First-principles data

Ru2Al3 (I4/mmm), tantalum diffusing by the vacancy mechanism, Al sublattice, paired with V_Al, rich limits at the elemental references or the onset of spontaneous vacancy formation, other compounds not considered by RPBE on r²SCAN geometries (remark: the same calculation in r2SCAN missed its lab check; a lower, disordered structure isn't counted; diffusion in real samples may be far faster) => activation energy for diffusion including vacancy formation in the ruthenium-rich limit 3.05 eV, activation energy for diffusion including vacancy formation in the aluminum-rich limit 4.18 eV
O interstitial defect in the vicinity of the monoclinic HfO2(001)/a-SiO2 interface, 6.3 Å into the monoclinic HfO2 from interface 1, bonded to 3 Hf + 1 O at charge +2, bonded to 3 Hf at charge -2 by HSE (remark: one site in one model; a metastable level; this method missed its lab check; includes rebonding) => configuration-coordinate difference ΔQ between the 0 and -1 charge states 12.7 amu^½ Å
gas-phase silylation TS for SnCl4 + Si2Cl6 → Sn(SiCl3)Cl3 + SiCl4, singlet pathway by ωB97X-D3(BJ) => imaginary frequency magnitude 172 cm-1, length of the additional Sn-Si bond between the two reactants 2.93 Å, MBO of the extra Sn–Si bond between the two reactants 0.25, length of the additional Sn-Cl bond between the two reactants 3.08 Å, MBO of the extra Sn–Cl bond between the two reactants 0.15, sum of Hirshfeld atomic charges Σq over the fragment from reactant 1 -0.07 e
isolated Pt adatom on Zn(0001) by transition-state theory on PBEsol (remark: the same calculation in r2SCAN+rVV10 missed its lab check on barriers; the adatom is metastable, as it's lower once it enters or rearranges the surface; the prefactor is assumed, and may be tenfold off) => per-path rate constant for adatom exchange with a surface atom at 25 °C 25000 s⁻¹, per-path rate constant for adatom exchange with a surface atom at 100 °C 1.5e+06 s⁻¹, per-path rate constant for adatom exchange with a surface atom at 250 °C 1.8e+08 s⁻¹, per-path rate constant for adatom exchange with a surface atom at 400 °C 2.7e+09 s⁻¹
gaseous AlCl3(thf), name: trichloro(tetrahydrofuran)aluminium by binary-encounter-Bethe (BEB) theory on G0W0 levels//ωB97X-D3(BJ) (remark: not checked against measurements) => electron ionization (EI) cross-section peak energy 72 eV
Ta-doped InGaZnO4 (R3m, 25% of In sites substituted, 3.1×10²¹ cm⁻³), Ga and Zn on separate crystal planes, periodically arranged neutral dopants, cell fixed to the undoped r2SCAN one, spin-orbit interaction omitted by HSE06 on r²SCAN geometries (remark: not checked against measurements; unreliable, as the coarse k-mesh may polarize the carriers falsely) => Ev(minority spin) − Ev(majority spin) -0.001 eV, minority-spin CBM minus majority-spin CBM 0.170 eV
the gas-phase dissociative electron attachment e⁻ + NbF5(NMe3) → NbF4(NMe3)⁻ + F by r²SCAN-D4//ωB97X-D3(BJ) (remark: not checked against measurements) => Eth (thermochemical, 0 K) 5.17 eV
Rh (Fm-3m), solute Mn on the (111) surface, unreconstructed, with the B step (close-packed, with a triangular microfacet), on the vicinal (332) surface with terraces 12.3 Å wide, one Mn per 8.0 Å of step, with Mn as an adatom on the terrace, in an fcc hollow by GGA-PBEsol => local magnetic moment on Mn 4.0 Bohr magnetons
amorphous InGaZnO_x (In/Ga/Zn molar ratio 2/3/1), Ga atom (neighbours O at 1.87, 1.92, 2.02 and 2.12 Å; H at 1.63 Å; nearest metal In at 3.02 Å; 1.63 Å from the defect) at an O vacancy holding one H (charge +1; as H on metal; the missing O was bonded to 1 In and 2 Ga; nearest metals Ga at 1.6 Å, In at 2.5 Å, Ga at 2.8 Å, Ga at 2.8 Å and In at 3.2 Å) by HSE06 ΔSCF on r²SCAN geometries (remark: not checked against measurements; a learned potential made the glass; includes a lasting rearrangement of the glass; without the cell's charged background, about 0.2 eV higher per unit of positive charge) => Ga 2p XPS binding energy shift vs. the mean over Ga atoms in the defect-free film 0.09 eV
amorphous In-Ga-Zn oxide (In:Ga:Zn = 10:1:1), In atom (bonded to 5 O and 1 H; to 5 O without the defect; 1.97 Å from the defect) at interstitial H (charge -1; as H on metal; nearest metals In at 1.9 Å, In at 2.0 Å, Zn at 2.5 Å, In at 3.0 Å and In at 3.6 Å) by LAK on r²SCAN geometries (remark: such values missed their lab check, which had only other elements; a learned potential made the glass; usually not the lowest form at this charge) => indium-115 quadrupolar coupling C_Q 194 MHz
amorphous InGaZnO_x (In/Ga/Zn molar ratio 2/1/1), O atom (neighbours Ga at 1.88 Å (which has 4 O), Ga at 2.01 Å (4 O), Zn at 2.07 Å (4 O), In at 2.24 Å (5 O); 2.52 Å from the defect) at an O vacancy (charge +2; the missing O was bonded to 2 Ga and 1 Zn; nearest metals Ga at 1.8 Å, Zn at 1.9 Å, Ga at 2.7 Å, Ga at 2.7 Å and Ga at 3.4 Å), convolved with a 1 eV broadening function, energies calibrated on the observed peak of ZnO by r²SCAN with a full core hole (remark: not checked against measurements; a learned potential made the glass) => O K-edge XANES peak height (absolute cross section, peak 1 of 2) 1.42 Mb, absolute height of the 2nd of 2 peaks in the oxygen K-edge absorption spectrum 0.96 Mb
rhodium aluminide (Pm-3m), vanadium diffusing by the vacancy mechanism, Rh sublattice, paired with V_Rh, rich limits at the elemental references or the onset of spontaneous vacancy formation, other compounds not considered by optB86b-vdW on r²SCAN geometries (remark: the same calculation in r2SCAN missed its lab check; an upper bound; diffusion in real samples may be far faster) => activation energy for diffusion including vacancy formation in the rhodium-rich limit 5.04 eV, activation energy for diffusion including vacancy formation in the aluminum-rich limit 3.31 eV
the reaction IrCl(CO)3* → IrCl(CO)2* + CO* on Al/Ir-terminated IrAl(110) precovered with 5.9 Cl per nm², 1.02 nm² cell by rev-vdW-DF2 (remark: the surface itself rearranges; the layer rearranges into a higher form than its reference, and a lower one may exist; further bonds break past the saddle) => dTS(Ir-C), breaking bond 2.75 Å, absolute value of the transition-state imaginary frequency, frozen slab 27 cm-1, net charge on the adsorbate at the saddle point (Bader partitioning) -1.15 e, ZPE(TS) − ZPE(reactant state) -0.02 eV
O-covered Ir(111) (0.25 ML, fcc sites, 2×2), Ti atom (bonded to 4 Br, and to O and Ir of the surface) of intact adsorbed TiBr4, surface concentration Γ = 0.98 nm⁻² by PBEsol ΔSCF on r²SCAN+rVV10 geometries (remark: not checked against measurements; at best metastable, as a reacted form is lower; a bond of the surface opens; less sure for a transition metal in a compound) => XPS chemical shift of Ti 2p3/2 vs. Ti bonded to 4 Br in TiBr4(g) (adsorbate-free surface work function added) -2.80 eV
beta-Ga2O3 (C2/m), Na on Ga's site, on the Ga site with 6 O neighbours at a mean 2.00 Å, net spin 1 μB at charge +1 and 0 μB at charge 0 by HISS (remark: this method missed its lab check) => trap level Et − Ev (+/0) 1.57 eV, trap depth Ec − Et (+/0) 3.82 eV
cubic gallium antimonide, palladium at an interstitial site (Pd_i) by DD-RSH-CAM (remark: a lower state may be missing; a further charge may be stable; this method missed its lab check) => only thermodynamically stable charge state 0.00 e
dizirconium silicide (I4/mcm), silicon atoms randomly occupying zirconium lattice sites, Zr-site fraction 9%, overall site fraction 6.2/100, no phonons, direction-averaged by LDA + Kubo-Greenwood on PBEsol geometries => residual electrical resistivity 118 μΩ-cm, residual resistivity per unit defect concentration 19 μΩ cm per % of sites
clean (2×2) adatom-reconstructed Si(111) surface, with rest atoms, after uptake of 5.2 Br atoms/nm², 1.53 nm^2 surface supercell by r²SCAN+rVV10 (remark: a rebuilt layer, which a real surface needn't reach; from a provisional projection) => bond-averaged Br-Si ICOHP for added Br atoms with Si coordination number 1 -6.06 eV, ICOBI-derived mean bond order of Br–Si bonds formed by added Br having 1 Si in the first coordination shell 0.89
reaction of [Bi(C2H8N2)(H2O)5]³⁺ with C2H8N2 in water to yield [Bi(C2H8N2)2(H2O)4]³⁺ and H2O, ligand, in any protonation state: ethylenediamine by PBE0-D3(BJ)/SMD//B3LYP-D4 with 12 explicit outer waters (remark: the same calculation in ωB97M-V/SMD missed its lab check; the method's mean absolute error on like measurements is 3.3 log units; a structure keeps a stray imaginary mode) => log K for binding at 25 °C 8.1
otherwise hydrogen-terminated diamond(110), reaction H(g) + SiH2Cl* → SiH2* + HCl(g) (abstraction by a radical) at a surface C atom, H adsorbed on a neighbouring C atom, 1.07 nm² slab cell by r²SCAN+rVV10 => zero-point energy correction to the activation energy from the adsorbed state 0.00 eV, difference in zero-point energy between the transition state and the separated reactants 0.03 eV, change in zero-point energy on adsorption, before reaction 0.03 eV, zero-point energy correction to the reaction energy from the separated reactants to the separated products 0.09 eV
amorphous Ga-Zn-O with Ga:Zn = 1:1, mean spectrum of 8 random O atoms, quenched structure 6, no defects, broadening of 1 eV, energy axis shifted so the ZnO peak matches experiment by LAK with a full core hole on r²SCAN geometries (remark: not checked against measurements; a learned potential made the glass) => absorption cross-section at the only O K-edge peak 1.11 Mb
α-aluminum oxide (R-3c), substitutional rhenium on the aluminum site (Re_Al), net magnetization 1 μB (q = +3), 2 μB (q = +2) by r²SCAN (remark: such values missed their lab check) => emission bandwidth at 0 K for electron capture by a center of charge +3 0.71 eV
surface-fluorinated monoclinic HfO2(001) bearing 7.6 bridging fluorine atoms per square nanometer, N atom (in H6NSi2; bonded to 2 Si, and to Hf of the surface) of reacted trisilylamine (split into H6NSi2 (on Hf) and SiH3 (on O)), surface concentration Γ = 0.95 nm⁻² by r²SCAN+rVV10 (remark: one of several forms of this termination; the surface is metastable, as it has a lower form; other products may be lower) => shortest N-Si bond distance 1.71 Å, longest N–Si bond length 1.73 Å, nitrogen–hafnium bond distance to the surface 2.10 Å, height above the topmost non-hydrogen atom of the adsorbate-free surface 1.0 Å
hydrogenated amorphous silicon, with 10% H (modelled as H12Si108), one NH3 molecule, at one cell's bottleneck, in a ring of 16 Si atoms, centred 0.81 Å from the nearest atom of the undisturbed glass, closest contact H to H 1.64 Å by rev-vdW-DF2 on r²SCAN+rVV10 geometries (remark: not checked against measurements; a learned potential made the glass; for the intact gas, which may also react with the glass) => permeation energy barrier ΔE_perm (top of the easiest pathway through the glass, with the free gas as zero) 1.05 eV, migration barrier from the lowest-energy site to the highest saddle point on the most favorable path through the glass 1.96 eV
3C-silicon carbide, vacancy–boron defect pair (Va_Si–B_Si), 3C polytype, charge -1, spin 1, about Cs symmetry, nucleus: C with 3 Si at 1.84 to 1.85 Å, 3.4 Å from the atom with the most spin, mean of 2 alike by PBEsol on HSE06 geometries (remark: the ground state is unsure; may be spin-contaminated) => carbon-13 contact hyperfine coupling 44.0 MHz, axial component b of the carbon-13 hyperfine tensor (A∥ = a + 2b) 23.2 MHz, N↑ − N↓ in the atom's Voronoi cell 0.542 electrons
GaAs(110), with one OH on each top Ga and one H on each top As, band of the Ga-O stretch of OH bonded to Ga (4 modes per cell) at the reacting site before the step O-H* + SiMe3(NMe2) → O-SiMe3* + HNMe2, 1.4 nm² cell by rev-vdW-DF2 (remark: not checked against measurements) => integrated IR absorption intensity per cell, polarised along the surface normal 59 km/mol
rutile tin dioxide (P42/mnm), vacancy–gallium defect pair (Va_O–Ga_Sn), charge +2, spin 1/2, about Cs symmetry, nucleus: O with 1 Ga at 1.96 Å and 2 Sn at 2.11 Å, 2.74 Å from the atom with the most spin, mean of 2 alike by PBEsol on HSE06 geometries => ¹⁷O A_iso -2.74 MHz, axial component of the ¹⁷O hyperfine tensor, (A∥ − A_iso)/2 -9.39 MHz, ¹⁷O nuclear quadrupole coupling e²Qq/h 5.69 MHz, N↑ − N↓ in the atom's Voronoi cell 0.060 electrons
bixbyite yttria, substitutional titanium on the yttrium site (Ti_Y), charge +2, spin 1/2, on the Y site with 6 O at a mean 2.28 Å, about C1 symmetry, nucleus: Y with 6 O at 2.21 to 2.40 Å, 2.25 Å from the atom with the most spin by PBEsol on HSE06 geometries (remark: the isotropic part lacks core polarization) => ⁸⁹Y Fermi contact coupling a_iso 6.72 MHz, anisotropic ⁸⁹Y hyperfine parameter b (A∥ = a + 2b) 0.11 MHz
zinc blende indium phosphide, hydrogen–cadmium defect pair (H_i–Cd_In), charge 0, atom: Cd with 1 H at 2.14 Å and 3 P at 2.48 Å, part of the defect by HSE06 ΔSCF on r²SCAN geometries (remark: such values missed their lab check, which had only other elements; one k-point can split like atoms by about 0.3 eV) => Cd 3d BE shift referenced to the cadmium-on-indium defect with charge -1 0.87 eV
elementary step CHOH* + * → CH* + OH* on Al-terminated Ni2Al3(10-11) by harmonic transition-state theory on r²SCAN+rVV10//rev-vdW-DF2 (remark: the same calculation in rev-vdW-DF2 missed its lab check on barriers) => log10 of the rate constant of the forward reaction in s⁻¹ at 200 °C 11.6, log10 of the rate constant of the forward reaction in s⁻¹ at 300 °C 11.9, log10 of the rate constant of the forward reaction in s⁻¹ at 400 °C 12.2, 300 °C reverse rate constant per site at unit coverages, log10(k/s⁻¹) -16.0
As vacancy with added NH near the interface of Al2O3 on As-terminated In0.5Ga0.5As(001), 1.1 Å deep in In0.5Ga0.5As, interface 1, top As-terminated In0.5Ga0.5As(001)/Al2O3 interface by TASK (remark: one site in one model; one charge is only metastable; includes a wider rearrangement of the stack; the same calculation in HSE06 missed its lab check) => energy of the +1/0 transition level relative to the valence-band edge of In0.5Ga0.5As 1.45 eV, energy of the +1/-1 transition level relative to the valence-band edge of In0.5Ga0.5As 0.96 eV
H at an O vacancy near the interface of amorphous Al2O3 with ZnO(11-20), distance from interface 1 into the amorphous Al2O3: 0.5 Å by r²SCAN (remark: one site in one model; a lower structure may be missing; the passivant doesn't stay bonded at the defect; its depth differs with its charge; not checked against measurements) => passivation energy ΔE_pass w.r.t. molecular H2 at EF − E_VBM = Eg/2 in ZnO (< 0 if exothermic) -0.94 eV